Q: What does r2SCAN meta-GGA give for cubic Fe3O4 (+1.5% uniaxial deformation along [001])?
A: The magnetic moment is 2.0 μB/atom.
In experiments on unstrained Fe3O4 (inverse spinel, Fd-3m), the saturation moment per atom is 0.586 μB (low temperature).

Task: estimate the DFT (PBEsol) result for B2 Cu1 Fe1 Sr1 (space group I-4m2).
Answer: magnetic moment 0.1 μB/atom

Q: What does DFT (PBEsol) give for Fe4 Ga1 Zn1 (space group P-1)?
A: The magnetic moment is 1.5 μB/atom.

Task: estimate the HSE06 hybrid DFT result for H6 Mn2 Sr1 (space group P6/mmm).
Answer: magnetic moment 0.9 μB/atom

Task: estimate the DFT (PBEsol) result for tau-MnAl (-1% uniaxial deformation along [100]).
Answer: magnetic moment 1.1 μB/atom

Task: estimate the r2SCAN meta-GGA result for Ni1 P1 Se3 (space group C2/m) (+3.6% biaxial (001) strain at constant perpendicular cell length) (remark: not the ground state).
Answer: magnetic moment 0.4 μB/atom

Task: estimate the DFT (PBEsol) result for Al1 Co1 Nb1 Ni1 (space group F-43m) (ε = +2% along [111], all other strain components zero).
Answer: magnetic moment 0.2 μB/atom

Task: estimate the HSE06 hybrid DFT result for Eu1 Po1 (space group Fm-3m).
Answer: magnetic moment 3.5 μB/atom